{"compound": "α-quartz silica", "system": "V_{Si}–V_{O} center, lowest-energy structure taken separately for each charge", "method": "HSE06", "remark": "depends on the cell's size; not checked against measurements", "relaxation volume for q = -2, E_F at the VBM [Å3]": -100.2, "trace of the relaxation volume tensor for q = -2, E_F at the CBM [Å3]": -133.9, "sensitivity of the defect formation energy to biaxial tensile strain in the (001) plane, charge state -2, electron chemical potential at the VBM [meV/%]": 396, "minimum ∂E_form/∂ε over orientations, uniaxial tension along [100] with lateral relaxation, charge state -2, Fermi level at E_v [meV/%]": 11, "max ∂E_form/∂ε for [100] uniaxial stress, tension positive, maximum taken over orientations, charge state q = -2, ε_F = VBM [meV/%]": 414}
{"compound": "m-hafnium oxide", "system": "Sn_{Hf}–Sn_{Hf} center, charge +1, spin 1/2, about C1 symmetry, nucleus: Sn with 6 O at 2.03 to 2.20 Å, part of the defect, 3.88 Å from the atom with the most spin", "method": "HSE06", "remark": "the isotropic part lacks core polarization", "Fermi contact term of the ¹¹⁹Sn hyperfine interaction [MHz]": 16.6, "anisotropic ¹¹⁹Sn hyperfine coupling constant b (A∥ = a + 2b) [MHz]": 0.44}